| Crystal | Case | Functional | Remark | Result |
|---|---|---|---|---|
| gas-phase reaction WO2Et2 → WO2Et + Et | - | CCSD(T)//PBE0-D3(BJ) | - | BDE_298 309.9 kJ mol⁻¹ |
| gas-phase ion-pair dissociation e⁻ + SiOCl2 → SiOCl⁺ + Cl⁻ + e⁻ | - | PBE0-D3(BJ)//ωB97X-D3(BJ) | not checked against measurements | 0 K thermochemical limit for the reaction 10.16 eV |
| the gas-phase silylation Ir(MeCp)(cod) + SiH4 → Ir(SiH3)(cod) + MeCpH | MeCpH: 1-methylcyclopentadiene, cod: 1,5-cyclooctadiene | ωB97X-D3(BJ) | - | r(Ir–C) of the reacting bond in the first reactant 2.20 angstrom; first-reactant Mayer bond order for the Ir–C bond that undergoes reaction 1.95; Hirshfeld charge of Ir in the first reactant 0.19 e; d(H–Si) of the reacting bond in the second reactant 1.48 angstrom; Mayer bond order in reactant 2 of the H–Si bond involved in the reaction 0.96 |
| amorphous In-Ga-Zn oxide (In:Ga:Zn = 3:2:1) | hydroxyl's O at interstitial H (charge -1; with two electrons trapped on metals) | r2SCAN | such values missed their lab check; a learned potential made the glass; some sites may ionize in a larger cell; some sites include a lasting rearrangement of the glass; most sites are probably less stable than at charge +1 | absolute value of C_Q(¹⁷O), averaged over 8 sites 5.56 MHz; minimum absolute nuclear quadrupole coupling constant C_Q of oxygen-17 among 8 sites 4.27 MHz; ¹⁷O NMR quadrupolar coupling magnitude abs(C_Q), highest of 8 sites 6.38 MHz; site-to-site variation in the absolute ¹⁷O quadrupole coupling constant C_Q (1σ, 8 sites) 0.84 MHz |